Within OFR2, Cu3AsSSe3 [Cm, #8] is found to have a DOS near E_F (about ±0.4 eV) of 0.356 states/eV per atom.

Zr substituting for V in HfV2O7 [Pa-3] (1 in 8) was studied in r2SCAN+rVV10, where its energy of substitution equals 0.99 eV.

Within BEEF-vdW, Mn2YGe2 [I4/mmm, #139] is found to have a DOS near E_F (about ±0.2 eV) of 0.568 states/eV per atom, a spin polarization near the Fermi level of -28.06 % and a highest spin moment of any atom of 2.089 μ_B. When it is measured, the ordered moment is 2.95 μB (for Mn).

Within vdW-DF2, Sb incorporated on the Mo sublattice in ordered W0.75Mo0.25S0.75Se1.25 [Pm, #6] (1 of 4 replaced) (remark: doubtful: it includes the strain energy of another functional's geometry) is found to have an energy of substitution of 4.34 eV.

Within WC, Ti6CBi2(101) [I4/mmm, #139] (slab thickness = 9.7 Å) (remark: doubtful: it includes the strain energy of another functional's geometry) is found to have an E_surf of 1.36 J/m2.

Within PET-MAD-S 1.6 (machine-learned potential), K2FrAs [Fm-3m, #225] is found to have an enthalpy of formation of -0.35 eV atom⁻¹.

Within HSE12s, A15 PtV3 [Pm-3n, #223] is found to have a DOS near E_F (about ±0.4 eV) of 0.727 states/eV per atom.

Within HSE12s, platinum(311) (slab thickness = 4.7 Å) (remark: doubtful: it includes the strain energy of another functional's geometry) is found to have an E_surf of 1.83 J/m2. Experiment gives Pt (Fm-3m) a mean surface energy of 2.28 J/m² (at the melting point).

Within r2SCAN, Pt2Si3(10-10) [P6_3/mmc, #194] (slab thickness = 6.8 Å) is found to have an average nearest-neighbour interatomic distance of 2.378 Å, a height difference between the highest and lowest nuclei in the film of 5.491 Å and a min. internuclear distance of 2.274 Å.

Ni5Pd4Fe2 [C2/m, #12] was studied in r2SCAN, where its DOS near E_F (about ±0.4 eV) equals 0.765 states/eV per atom, its spin polarization near the Fermi level equals -62.99 % and its highest spin moment of any atom equals 3.280 μ_B.

Within PBEsol, TlAl3Au4Ti4 [P-43m, #215] is found to have a computed bandgap energy of 0.61 eV.

Within r2SCAN, a neutral Ba self-interstitial in ordered Ba0.5Sr0.5PdGa [P-3m1, #164] (24-atom supercell, referenced to the pure elements) is found to have a defect formation energy of 1.92 eV.

The (010) surface of Ag2PdO2 [Immm] (9.0 Å film) was studied in PBEsol, where its vacuum work function equals 5.33 eV.

A neutral Sr vacancy in SrAlSi2 [P-3m1] (32-atom cell, from the pure elements) was studied in HSE06 (remark: doubtful: it includes the strain energy of another functional's geometry), where its defect formation energy equals 3.22 eV.

PbCsAs [R3m, #160] was studied in SG4, where its computed bandgap energy equals 0.51 eV.

ordered W0.5Mo0.5GeSi(110) [P4/mmm, #123] (slab thickness = 9.2 Å) was studied in PBEsol+DMFT, where its largest screened d-shell local moment in the paramagnetic phase equals 0.184 μ_B, its largest equal-time local magnetic moment of any d shell equals 1.785 μ_B and its quasiparticle mass renormalization equals 1.061.

Within revTPSS, Sn3TiO8 [Immm, #71] (remark: doubtful) is found to have a m_e* of 0.41 m_e.

Within MACE-MPA-0 (machine-learned potential), ordered Rb0.5Na2.5As [Immm, #71] is found to have a modulus of rigidity (Hill average) of 7.80 GPa, an E_Hill of 20.25 GPa, a Hill-averaged Poisson ratio of 0.299, a polycrystalline longitudinal sound velocity of 3.479 km/s, a polycrystalline transverse sound velocity of 1.864 km/s and a Debye temperature Θ_D from the average sound velocity of 194.4 K.

SrCaCr2O8 [I-4m2] was studied in HSE06, where its computed largest E_g near the Fermi energy equals 3.929 eV and its computed gap between the highest occupied and lowest unoccupied levels equals 3.929 eV.

The (100) surface of Ca2MoN3 [P-1] (9.8 Å film) was studied in PBEsol, where its ionisation energy equals 2.77 eV.

Se substituting for Te (3-fold site) in Sb4Te3 [R-3m] (16.7% Se) was studied in HSE12s, where its computed gap between the highest occupied and lowest unoccupied levels equals 0.142 eV.

Within MACE-MPA-0 (machine-learned potential), Pd substituting for Ru (14-fold site) in Ru2PtNiAl4 [P4mm] (1 in 8) is found to have an energy of substitution of -0.58 eV.

Zn3Au3Ca(0001) [P6_3/m, #176] (slab thickness = 10.5 Å) was studied in r2SCAN, where its vacuum work function equals 3.26 eV.

Within HSEsol, PtIrZr2Si2 [Pmn2_1, #31] is found to have a DOS near E_F (about ±0.4 eV) of 0.362 states/eV per atom.